{"compound": "non-crystalline SiO2 with 4.1 surface OH per nm²", "system": "reaction O-H* + Si(OMe)4 → O-Si(OMe)3* + MeOH (first ligand exchange), lateral cell area of 1.45 nm²", "method": "r2SCAN+rVV10", "remark": "one patch of a glass that a learned potential made", "TS bond distance H-O, shorter of the two bonds formed in the reaction [Å]": 1.16, "distance between H and O at the transition state, the longer of two bonds the reaction forms [Å]": 1.22, "d(Si–O) at the TS (bond formed) [Å]": 1.88, "R(O-H) in the transition-state geometry, shorter of the two bonds broken [Å]": 1.19, "transition-state interatomic distance of the O–H bond broken in the reaction, larger of two values [Å]": 1.22, "transition-state interatomic distance of the Si–O bond broken in the reaction [Å]": 1.78}